First-principles data

low-density a-InGaZnO4 (5.24 g/cm³) with interstitial O, at a site where it rests at charge 0 as a peroxide ion, with O bonded to Ga at 1.93 Å, In at 2.14 Å, and O bonded to In at 2.24 Å, Zn at 2.31 Å, In at 2.31 Å; HSE (remark: a learned potential made the glass; not checked against measurements, and a related check on crystals missed; one site in one model); (2-/0) charge transition level above the VBM 1.66 eV
near-interface regular Si–O bond, a-HfO2 on a-SiO2, 1.3 Å into the amorphous SiO2 from interface 1, total charge 0, reaction: Si-O + a free H atom → Si• + H-O; HSE (remark: one path at one site in one model; the bonds that change differ from those named; an end point may not be fully relaxed; not checked against measurements); energy of the initial state relative to the neutral site alone and a free H atom 0.14 eV
elementary step Ru(cyclo[CCHCHCHCHCH])(CHD)* → Ru(CHD)* + cyclo[CCHCHCHCHCH]* over Ru(10-15), chd: 1,3-cyclohexadiene; RPBE//rev-vdW-DF2 (remark: this method puts whole depositions too far uphill); energy of reaction with all species adsorbed separately -0.25 eV
(101) surface of α-cristobalite SiO2 with a single-silanol density of 4.9 nm⁻², adsorbed product of the step Ta-O-H* + HfCl4 → Ta-O-HfCl3* + HCl (earlier: TaCl5 binds at O-H and loses Cl as HCl, then H2O replaces the grafted group's Cl with OH, releasing HCl (four times)), coverage 0.61 per nm²; r2SCAN on r2SCAN+rVV10 geometries (remark: the product may have lower forms); adsorbate-induced vacuum level shift relative to the adsorbate-free surface 0.12 eV
one Al atom on free-standing pristine hexagonal bilayer SiO2, where it lands; r2SCAN+rVV10 (remark: this method missed its lab check); normal distance to the central plane of the 2D layer 4.76 Å
H-covered Si(001)-2×1, strained by +1.5% in its plane, reaction H* + H* → H2(g) (recombinative desorption; both atoms leave one Si atom) with both atoms from the first of two neighbouring top atoms that aren't dimerised (SiH-H and SiH-H), 2.44 nm² cell; HSE06-D3(BJ)//r2SCAN+rVV10 (remark: r2SCAN+rVV10 missed its lab check on barriers); energy barrier 1.88 eV; activation energy of the reverse reaction starting from the adsorbed products 0.03 eV
Cl_ad on RuAl(100) (Al termination), 1.4 Cl atoms/nm², most stable site; rev-vdW-DF2; height of Cl relative to the top atomic plane of the clean surface 2.43 Å; Cl–Al nearest-neighbour distance 2.21 Å; Bader charge on Cl -0.85 e
acac adlayer on Al/Sc-terminated Al3Sc(111), 1.16 nm² cell, acac: acetylacetonate; rev-vdW-DF2 (remark: not checked against measurements; at best metastable in rev-vdW-DF2; a forced packing, past saturation); adsorbate formation energy, averaged over all adsorbates at 5.2/nm², with respect to CH4(g), H2O(g) and H2(g) 4.70 eV
monoclinic hafnium dioxide, interstitial Ir (Ir_i), net spin 2 μB at charge +5 and 1 μB at charge +4; HISS (remark: an unsure charge correction; the host itself traps this carrier about as well; this method missed its lab check); (4+/5+) charge transition level above the VBM 0.31 eV; (4+/5+) charge transition level below the CBM 6.27 eV
a-In–Ga–Zn–O with cation ratio In:Ga:Zn = 1:2:1, Zn atom (bonded to 4 O; 3.31 Å from the defect) at an O vacancy (charge 0; the missing O was bonded to 1 In and 2 Ga; nearest metals Ga at 1.4 Å, In at 1.7 Å, Ga at 2.9 Å, Zn at 3.3 Å and Ga at 3.4 Å); LAK on r2SCAN geometries (remark: such values missed their lab check; a learned potential made the glass); nuclear quadrupole coupling constant C_Q of ⁶⁷Zn -18.5 MHz
amorphous Ga-Zn mixed oxide with a molar Ga-to-Zn ratio of 2:1, Ga atom (with a share of the trapped electrons; neighbours O at 1.86, 1.94 and 1.95 Å; nearest metal Ga at 2.53 Å; 1.42 Å from the defect) at an O vacancy holding one H (charge -1; as H on metal; the missing O was bonded to 3 Ga; nearest metals Ga at 1.4 Å, Ga at 1.6 Å, Ga at 2.2 Å, Ga at 3.4 Å and Zn at 3.4 Å); r²SCAN (remark: a learned potential made the glass; metals trap two of the electrons, and in HSE06 such forms are almost never as stable as charge +1); additional s electron count in the atom's sphere compared with its defect-free value 0.10
TiBr2 + Cl⁻ channel of DEA to gaseous TiClBr2; r2SCAN-D4//ωB97X-D3(BJ) (remark: not checked against measurements); thermodynamic energy threshold E_thr at 0 K 1.08 eV
a-In–Ga–Zn–O with cation ratio In:Ga:Zn = 5:1:6, In atom (bonded to 5 O; 2.72 Å from the defect) at interstitial H (charge +1; as a hydroxyl; nearest metals Zn at 2.5 Å, In at 2.6 Å, In at 2.7 Å, In at 3.1 Å and Ga at 3.2 Å); r²SCAN (remark: such values missed their lab check, which had only other elements; a learned potential made the glass); ¹¹⁵In quadrupolar coupling constant C_Q -196 MHz; electric field gradient asymmetry parameter 0.45
gas-phase H⁺ formation via e⁻ + ScH → Sc + H⁺ + 2e⁻; B2GP-PLYP-D3(BJ)//ωB97X-D3(BJ) (remark: not checked against measurements; a ground state's spin is unsure); thermodynamic energy threshold E_thr at 0 K 15.70 eV
Σ5 (210)[001] symmetric tilt grain boundary in bcc Mo; GGA-PBEsol (remark: the same calculation in r2SCAN missed its lab check); grain-boundary energy, γ_GB 2.093 J/m^2
β-Si3N4(0001) with NH2 and NH coverages of 6.0 and 6.0 nm⁻², band of the N-H stretch of weakly hydrogen-bonded NH bonded to two Si (2 modes per cell) at the reacting site before the step N-H* + MoF6 → N-MoF5* + HF, 1.5 nm² cell; GGA-PBEsol (remark: such values missed their lab check in r2SCAN+rVV10); harmonic freq. (intensity-weighted avg.) 3162 cm^-1
a-In–Ga–Zn–O with cation ratio In:Ga:Zn = 2:1:2, Zn atom (neighbours O at 1.98, 2.00 and 2.12 Å; H at 1.60 Å; nearest metal Ga at 2.85 Å; 1.6 Å from the defect) at an O vacancy holding one H (charge +1; as H on metal; the missing O was bonded to 2 In, 1 Ga and 1 Zn; nearest metals Zn at 1.9 Å, In at 2.2 Å, Ga at 2.4 Å, In at 2.6 Å and Zn at 3.1 Å); r²SCAN (remark: such values missed their lab check; a learned potential made the glass); nuclear quadrupole coupling constant C_Q of ⁶⁷Zn 27.7 MHz; electric field gradient asymmetry parameter 0.62
SiCl2F on the Si-terminated (111) surface of CoSi2; optB88-vdW//rev-vdW-DF2 (remark: the same calculation in rev-vdW-DF2 missed its lab check); formation energy (gas-phase reference states: HF, SiH4, HCl, H2) -3.97 eV
Mo((CH3)3CN)2(HN(CH3)2)(N(CH3)2)(NH2) adsorbed on Mo/N-terminated β-Mo2N(001); rev-vdW-DF2 (remark: this method missed its lab check; some starts fell apart, so it may be short-lived); E_form using solid Mo and CH4, NH3 and H2 gases as references 4.75 eV
CH3C(N)CHO adsorbed on the Cu(111) surface; RPBE//rev-vdW-DF2 (remark: the same calculation in rev-vdW-DF2 missed its lab check); formation energy (gas-phase reference states: CH4, NH3, H2O, H2) 5.66 eV
a 6-atom Pd cluster on bare TiN(100), lowest form found, unreacted with the surface; GGA-PBEsol (remark: the same calculation in r2SCAN+rVV10 missed its lab check; a larger cell may hold a lower, longer shape); energy gain per atom on clustering of isolated adatoms (positive if clustering is favorable) 0.76 eV; energy to remove one atom from the cluster as an isolated adatom 0.52 eV; energy per atom above the bulk-metal reference 0.87 eV; E_b = (E_slab + n E_atom − E_cluster/slab)/n 3.58 eV; dissociation energy into adsorbed 4-atom and 2-atom clusters 1.08 eV; dissociation energy into adsorbed 3-atom and 3-atom clusters 1.51 eV
amorphous phase of Si4O5N2, one Ne atom, at one cell's lowest site, centred 2.91 Å from the nearest atom of the undisturbed glass, closest contact Ne to O 2.93 Å; rev-vdW-DF2 on r2SCAN+rVV10 geometries (remark: not checked against measurements; a learned potential made the glass); solution energy (relative to the free gas, negative if bound) -0.10 eV
Rh(CH2CHCHCH2) adsorbed on the Rh(111) surface; rev-vdW-DF2 (remark: this method missed its lab check); formation energy, ΔE_form, using solid Rh, CH4 gas and H2 gas as references 3.87 eV
3C-silicon carbide, substitutional Y impurity at the Si site (YSi), charge -1, no free-carrier scattering, 1e20 defects/cm³, 300 K, relaxation-time approximation; r2SCAN + T-matrix and Boltzmann transport (remark: this method missed its lab check on dopants that give free carriers; the defect's scattering is probably a little low; may not be converged in the phonon mesh); frequency at which the cumulative κ_L reaches 50% of its total 2.1 THz; MFP at the 50% point of the phonon thermal conductivity accumulation function 1700 nm
bare p(2×2)-reconstructed Si0.5Ge0.5(100) surface with buckled dimers, one impact of a neutral 25 eV Ar atom, incident along the normal, on a line that passes 0.80 Å from Ge at the top and 1.81 Å from Ge 1.5 Å below the top, slab at 0 K, at the moment of the greatest force on the projectile; RPBE on r2SCAN geometries (remark: not checked against measurements; one trajectory, not a mean); potential energy relative to the slab at rest and the projectile at infinity 12.14 eV
isolated neutral Na–Hf atom pair, lowest electronic state found, spin-unrestricted; scalar-relativistic r2SCAN; number of unpaired electrons (n_α − n_β) at r = 2 Å 3; number of unpaired electrons (n_α − n_β) at r = 2.2 Å 3; number of unpaired electrons (n_α − n_β) at r = 2.4 Å 3; number of unpaired electrons (n_α − n_β) at r = 2.6 Å 3; number of unpaired electrons (n_α − n_β) at r = 2.8 Å 3
(001) facet of θ-CuAl2, Al-terminated, with adsorbed OH, 1.46 nm² cell; rev-vdW-DF2 (remark: not checked against measurements; the surface itself rearranges; may be far too high, as forms that rebuild the surface were set aside); mean energy of formation per adsorbate from H2O(g) and H2(g) at 13.7 per nm² -1.57 eV; mean energy of formation per adsorbate from H2O(g) and H2(g) at 15.1 per nm² -1.51 eV
gas-phase dissociative electron attachment e⁻ + GaMe2(NH3) → GaMe2⁻ + NH3; CCSD(T)//ωB97X-D3(BJ) (remark: not checked against measurements); thermodynamic energy threshold E_thr at 0 K -0.46 eV
gas-phase reaction GeH3(NiPr2) → GeH4 + iPrN=CMe2; r2SCAN-D4//PBE0-D3(BJ) (remark: not checked against measurements); heat of reaction at 298 K (ΔH, negative if exothermic) 49.5 kJ/mol
aqueous [B(C6H6O7)(OH)(H2O)], tetrahedral, singlet, ligand bound by 1 alcohol O and 1 carboxyl O, protonated at carboxyl O ×2; ligand, in any protonation state: citrate; ωB97M-V/SMD//B3LYP-D4 with no outer waters; Wiberg bond order from B to the ligand's alcohol O 0.77; Wiberg bond order between boron and the coordinated carboxyl oxygen 0.70; WBI of the B–O(hydroxide) bond 0.94; B–O(H2O) WBI 0.55
dissociation of SiH3F* into SiH2F* and H* on Si-terminated hexagonal MoSi2(10-11); rev-vdW-DF2 (remark: this method missed its lab check; the saddle is mainly another motion than the bond's breaking); forward barrier E_a,fwd, referenced to the adsorbed reactant 0.23 eV; TS energy vs. gas-phase reactant -0.03 eV
isolated neutral Zn–La atom pair, lowest electronic state found, relative to the separate atoms; scalar-relativistic LDA (remark: not checked against measurements); pair potential V(r) at r = 0.7 Å 763.0 eV; pair potential V(r) at r = 0.8 Å 452.0 eV; pair potential V(r) at r = 0.9 Å 270.7 eV; pair potential V(r) at r = 1 Å 167.4 eV; pair potential V(r) at r = 1.1 Å 107.3 eV; pair potential V(r) at r = 1.2 Å 70.60 eV